{"compound": "tetragonal Ir2AgZn5", "space_group": "I4/mmm, #139", "method": "r²SCAN", "density of states within about 0.2 eV of the Fermi level [states/eV per atom]": 0.372}